Simulation summary

We ran optB88-vdW on CdIn2SiAs2P2 in Fmm2 (remark: doubtful: it includes the strain energy of another functional's geometry) and found that its enthalpy of mixing ΔH<sub>mix</sub> from the I-42m end members CdIn<sub>2</sub>SiAs<sub>4</sub> and CdIn<sub>2</sub>SiP<sub>4</sub> is 7.204 meV/atom.